Nb2WAlC2 (P6_3mc)
functional: r2SCAN
DOS within ~0.4 eV of E_F: 0.382 states/eV per atom

cubic perovskite BaMoO3, -3% uniaxial deformation along [111]
functional: r2SCAN
DOS within ~0.2 eV of E_F: 0.376 states/eV per atom
strain-induced change in total energy: 9.290 meV/atom
axial stress under uniaxial loading (tensile positive): -7.594 GPa

TaNb2S6H3 (Cm)
functional: HSE06+D3(BJ)
computed minimum direct energy gap: 2.498 eV
hole effective mass m_h* harmonically averaged over directions: 1.008 m_e
Hill-averaged shear modulus G_H: 51.01 GPa
E_VRH: 124.5 GPa
isotropic Poisson ratio (VRH): 0.220

HfSiSe (P4/nmm)
functional: PET-OMAD-S (machine-learned potential)
compression modulus: 115 GPa